crystal & space group & case & method & result \\
\hline
SrW$_{2}$O$_{6}$(0 1 0) & C2/m & 8.8 Å slab & HSE & theoretical lowest direct bandgap 3.012 eV \\
Mn8Ge & I4/mmm & - & vdW-DF2 & volume 11.8 Å^3/atom \\